| compound | case | theory | remark | result |
|---|---|---|---|---|
| polar orthorhombic (Pca21) Hf0.75Zr0.25O2 with La on 12.5% of the cation sites and compensating vacancies on 3.12% of the O sites | stress-free, one quasi-random Hf21Zr7La4O62 cell, uniform polarization reversal with oxygen crossing the cation planes, through Pbcm | HSE06 on r2SCAN+rVV10 geometries | not checked against measurements; includes an atom's hop to another site | polarization switching barrier 180.6 meV per formula unit |
| wurtzite Al0.67Sc0.33N with substitutional Si (8.33% of cations) and substitutional C (8.33% of anions) | zero stress, one Al28Sc16Si4C4N44 SQS supercell, best unconstrained minimum-energy path found for switching 48 f.u. | HSE06 on r2SCAN+rVV10 geometries | not checked against measurements | polarization switching barrier 62.3 meV per formula unit |
| HfO2 (polar orthorhombic, No. 29) doped with Mg and Nb on 3.12% and 6.25% of the cation sites respectively | fully relaxed at zero stress, one Hf29Nb2MgO64 special quasirandom structure, uniform switching path that exchanges the polar and spacer layers | PBEsol | not checked against measurements; another path to the same state is lower | polarization switching barrier 78.1 meV per formula unit |
| AlN (wurtzite), Ca content 16.7% and Si content 16.7% of cation sites | ε = 0% (biaxial), (0001) film, Al32Ca8Si8N48 SQS supercell, collective wurtzite-to-wurtzite inversion via the layered-hexagonal geometry | LDA | not checked against measurements | polarization switching barrier 445.4 meV per formula unit; ΔE(reversed − initial), same dopant site occupancy -8.7 meV per formula unit; c-axis spontaneous polarization, half the polarization change on switching 128.6 μC/cm2 |
| wurtzite-phase AlN in which 25% of the cations are replaced by magnesium and 25% by zirconium, with every second basal cation layer left undoped | stress: 0, cell: Al24Mg12Zr12N48, polarization reversal path: lowest found without constraints, formula units switched: 48 | LDA | not checked against measurements | polarization switching barrier 22.4 meV per formula unit |
| scandium-doped Hf0.75Zr0.25O2 in the polar Pca2_1 phase, Sc on 12.5% of cation sites with compensating V_O on 3.12% of O sites | zero stress, one Hf21Zr7Sc4O62 SQS supercell, best unconstrained minimum-energy path found for switching 32 f.u. | PBEsol | not checked against measurements | polarization switching barrier 22.0 meV per formula unit |
| AlN (wurtzite), Mg content 8.33% and Ge content 8.33% of cation sites | zero stress, one Al40Mg4Ge4N48 SQS supercell, best unconstrained minimum-energy path found for switching 48 f.u. | r2SCAN | not checked against measurements | polarization switching barrier 85.0 meV per formula unit |
| gadolinium-doped HfO2 in the polar Pca2_1 phase, Gd on 12.5% of cation sites with compensating V_O on 3.12% of O sites | Hf28Gd4O62 SQS (one configuration), (001) film strained biaxially by 0%, collective polarization reversal with role reversal of polar and spacer layers | HSE06 on r2SCAN+rVV10 geometries | not checked against measurements | polarization switching barrier 49.0 meV per formula unit |
| HfO2 (polar orthorhombic, No. 29) doped with Si and Sn on 6.25% and 6.25% of the cation sites respectively | zero stress, single Hf28Si2Sn2O64 SQS, homogeneous polarization switching via the tetragonal phase | LDA | not checked against measurements; the polar phase is strongly distorted; the tetragonal structure is distorted | polarization switching barrier 23.9 meV per formula unit; ΔE(reversed − initial), same dopant site occupancy 5.8 meV per formula unit; c-axis spontaneous polarization, half the polarization change on switching 39.6 μC/cm2 |
| Hf0.5Zr0.5O2 (polar orthorhombic, No. 29) doped with Al and W on 12.5% and 6.25% of the cation sites respectively | fully relaxed at zero stress, one Hf13Zr13Al4W2O64 special quasirandom structure, uniform switching path that exchanges the polar and spacer layers | r2SCAN+rVV10 | not checked against measurements; another path to the same state is lower | polarization switching barrier 14.8 meV per formula unit |
| ZrO2 (polar orthorhombic, No. 29) doped with La and Ta on 6.25% and 6.25% of the cation sites respectively | (001) thin film, in-plane biaxial strain +2%, one Zr28La2Ta2O64 quasirandom supercell, homogeneous ferroelectric switching along the Pbcm path in which O²⁻ penetrates the cation planes | LDA | not checked against measurements | polarization switching barrier 126.9 meV per formula unit; ΔE(reversed − initial), same dopant site occupancy -1.1 meV per formula unit; c-axis spontaneous polarization, half the polarization change on switching 69.1 μC/cm2 |
| polar orthorhombic (Pca21) ZrO2 with Y on 3.12% of the cation sites and Cl on 1.56% of the anion sites | zero stress, one Zr31YO63Cl SQS supercell, best unconstrained minimum-energy path found for switching 32 f.u. | LDA | not checked against measurements | polarization switching barrier 32.4 meV per formula unit |
| ZrO2, polar orthorhombic Pca21 structure, O sublattice 3.12% vacant with no charge compensation | (111) film, in-plane strain 0% (biaxial), Zr32O62 cell, uniform P → −P via Pbcm, O ions crossing cation planes | HSE06 on r2SCAN+rVV10 geometries | not checked against measurements | polarization switching barrier 152.6 meV per formula unit |
| wurtzite AlN with Mg on 16.7% of the cation sites and Ge on 16.7% of the cation sites | stress-free, one quasi-random Al32Mg8Ge8N48 cell, lowest unconstrained path found for polarization reversal in 48 formula units | r2SCAN+rVV10 | not checked against measurements | polarization switching barrier 82.1 meV per formula unit |
| holmium-doped Hf0.5Zr0.5O2 in the polar Pca2_1 phase, Ho on 12.5% of cation sites with compensating V_O on 3.12% of O sites | zero stress, one Hf14Zr14Ho4O62 SQS supercell, best unconstrained minimum-energy path found for switching 32 f.u. | r2SCAN+rVV10 | not checked against measurements | polarization switching barrier 66.6 meV per formula unit |
| praseodymium-doped HfO2 in the polar Pca2_1 phase, Pr on 6.25% of cation sites with compensating V_O on 1.56% of O sites | zero stress, single Hf30Pr2O63 SQS, homogeneous polarization switching via the tetragonal phase | r2SCAN | not checked against measurements; the tetragonal structure is distorted | polarization switching barrier 59.6 meV per formula unit; ΔE(reversed − initial), same dopant site occupancy 38.2 meV per formula unit; c-axis spontaneous polarization, half the polarization change on switching 46.5 μC/cm2 |